Task: estimate the r²SCAN+rVV10 result for K2Ca(SeO3)2 [R-3m].
Answer: DFT (r2SCAN+rVV10) work of adhesion to the silver (111) surface 0.27 J/m^2, excess energy per unit area of the interface with silver (111) at the r²SCAN+rVV10 level 1.26 J/m^2 and W_ad/W_coh with Ag(111) (r²SCAN+rVV10) 0.11

Task: estimate the r²SCAN+rVV10 result for SrAl4O7 [C2/c] (partner: Ag(111), face: (1 1 0)).
Answer: DFT (r2SCAN+rVV10) work of adhesion to the silver (111) surface 1.03 J/m^2, W_ad/W_coh with Ag(111) (r²SCAN+rVV10) 0.44 and excess energy per unit area of the interface with silver (111) at the r²SCAN+rVV10 level 1.82 J/m^2